Computed values

| formula | symmetry | method | K0 [GPa] |
|---|---|---|---|
| CdZn3O4 | R3m | SevenNet-l3i5 (machine-learned potential) | 122 |
| intermetallic BaMg2PtAu | I4mm | MACE-MPA-0 (machine-learned potential) | 47 |
| rubidium gold copper telluride (Rb2AuCuTe2) | C2/m | PET-OMAD-S (machine-learned potential) | 14 |
| hafnium ruthenium silicide (HfRu2Si2) | I4/mmm | PBEsol | 210 |